Q: What does r2SCAN give for MoPtRhRu (space group No. 47)?
A: The Ru NQCC (absolute value) is 15.2 MHz, the highest Ru NQR frequency is 4.46 MHz, the EFG asymmetry parameter η at the Rh site is 0.18, the V$_{zz}$ at the Pt nucleus is 3.13 ×10²¹ V/m² and the EFG asymmetry parameter η at the Pt site is 0.48.

Q: What does r2SCAN give for IrMgSn (space group No. 129)?
A: The Ir NQCC (absolute value) is 38.3 MHz and the highest Ir NQR frequency is 19.2 MHz.

Q: What does r2SCAN give for CaAuGa3 (space group I4mm)?
A: The Au NQCC (absolute value) is 233 MHz and the highest Au NQR frequency is 117 MHz.

Task: estimate the r2SCAN result for GaHfIrSc (space group No. 99).
Answer: Hf NQCC (absolute value) 336 MHz, highest Hf NQR frequency 72.0 MHz, V$_{zz}$ at the Ir nucleus -9.06 ×10²¹ V/m², EFG asymmetry parameter η at the Ir site 0.00, Ir NQCC (absolute value) 179 MHz and highest Ir NQR frequency 89.3 MHz

Q: What does r2SCAN give for La2Pt4AuAl3 (space group P-4m2)?
A: The Au NQCC (absolute value) is 0.696 MHz and the highest Au NQR frequency is 0.348 MHz.

Q: What does r2SCAN give for TiPt7Ge2 (space group I4/mmm)?
A: The Ge NQCC (absolute value) is 0.985 MHz and the highest Ge NQR frequency is 0.164 MHz.

Task: estimate the r2SCAN result for BaCuGa$_2$Ir (space group No. 123).
Answer: Ir NQCC (absolute value) 107 MHz and highest Ir NQR frequency 53.5 MHz